DFT results

Q: What does r2SCAN meta-GGA give for FeHfGe (P6_3/mmc)?
A: The ρ_calc is 10.77 g/cm3, the average nearest-neighbor distance is 2.580 Å, the lattice parameter a is 4.209 Å, the unit-cell edge length c is 6.169 Å and the average Hf-site bond length (14 nearest neighbors) is 2.908 Å.

Q: What does r2SCAN meta-GGA give for Pt6MnLi5 (Immm) (remark: not the ground state)?
A: The ρ_calc is 12.63 g/cm3, the average nearest-neighbor distance is 2.649 Å, the lattice parameter a is 3.866 Å, the lattice parameter b is 7.428 Å, the unit-cell edge length c is 11.54 Å and the average Li-site bond length (12 nearest neighbors) is 2.694 Å.